Calculated properties

HSE06 run on ordered In0.25Al0.75As in No. 215, vanadium incorporated on the Al sublattice, chemically ordered alloy finished: dNN(V–As) at q = 0 = 2.49 Å, displacement of V from the lattice site in charge state 0 = 0.01 Å, dNN(V–As) at q = -1 = 2.53 Å, displacement of V from the lattice site in charge state -1 = 0.11 Å